Simulation summary

| compound | system | theory | Sc–H internuclear separation for the new bond in the first-listed product [Å] | Mayer bond order between the newly bonded Sc and H atoms in the first product | q_Hirshfeld(Sc) in product 1 [e] | length of the new aluminum–nitrogen bond in the second reaction product [Å] | Mayer bond order (MBO) of the newly formed Al–N bond in the second product | Hirshfeld atomic charge of Al in the second reaction product [e] |
|---|---|---|---|---|---|---|---|---|
| gas-phase ligand exchange Sc(Me-amd)Cp2 + AlH3 → ScHCp2 + AlH2(Me-amd) | Me-amd: N,N'-dimethylacetamidinate | ωB97X-D3(BJ) | 1.82 | 0.96 | 0.40 | 1.93 | 1.31 | 0.39 |